First-principles data

Compound	Symmetry	Case	Theory	¹⁴N quadrupole coupling constant e²qQ/h [MHz]	Local spin population from Voronoi analysis [electrons]
wurtzite GaN	P63mc	Mn on Ga's site, charge 0, spin 2, about C3v symmetry, nucleus: N with 3 Ga at 1.92 to 1.96 Å and 1 Mn at 2.00 Å, 2.0 Å from the atom with the most spin, mean of 3 alike	r2SCAN on HSE06 geometries	-1.14	0.070
sinoite (Si2N2O)	-	O(N)–V(Si), charge -2, spin 1/2, about C1 symmetry, nucleus: N with 2 Si at 1.66 Å, with the most spin	r2SCAN on HSE06 geometries	4.07	0.636